crystal & case & theory & remark & result \\
\hline
bare TiN(100) slab & reaction ZnEt2 → C4H9Zn* + H* (by C-H scission, with the H going to the surface's N; ZnEt2 = diethylzinc), 1.16 nm² cell, gas at 10 Pa & transition-state theory on optB88-vdW//r2SCAN+rVV10 & r2SCAN+rVV10 missed its lab check on sticking probabilities; the product can fall back, so it assumes a further step that takes 1 s; the product is barely a minimum; with estimated vibrations & log10(r_net / s⁻¹) per site at 150 °C, competing reactions neglected -16.9; log10(r_net / s⁻¹) per site at 250 °C, competing reactions neglected -16.2; log10(r_net / s⁻¹) per site at 350 °C, competing reactions neglected -15.8; log10(r_net / s⁻¹) per site at 450 °C, competing reactions neglected -15.4 \\
amorphous-phase In2O3 & O atom (bonded to 3 In; to 4 In without the defect; 3.81 Å from the defect) at an O vacancy (charge 0; the missing O was bonded to 4 In; nearest metals In at 1.6 Å, In at 1.8 Å, In at 2.2 Å, In at 2.5 Å and In at 3.6 Å) & HSE06 on r2SCAN geometries & such values missed their lab check; a learned potential made the glass & ¹⁷O QCC (C_Q) 4.61 MHz \\